Calculated properties

Compound	Symmetry	Case	Theory	Remark	Result
HfO2	Pca21	Al on Hf's site next to N on O's site, charge -1, spin 1/2, on the O site with 3 Hf at a mean 2.10 Å, about C1 symmetry, nucleus: Hf with 6 O at 2.02 to 2.31 Å and 1 N at 2.22 Å, 2.22 Å from the atom with the most spin, mean of 2 alike	HSE06	the electron may be partly the host's own	net spin within the atom's Voronoi cell -0.005 electrons; spin-up minus spin-down s occupation in the atom's PAW sphere -0.001 electrons; integrated d spin density inside the atomic PAW sphere -0.007 electrons
3C-silicon carbide	-	vacancy–P defect pair (V_C–P_Si), 3C polytype, charge 0, spin 1/2, about Cs symmetry, nucleus: Si with 3 C at 1.88 to 1.98 Å, 3.03 Å from the atom with the most spin, mean of 2 alike	DD-PBE0 on HSE06 geometries	-	net spin within the atom's Voronoi cell 0.068 electrons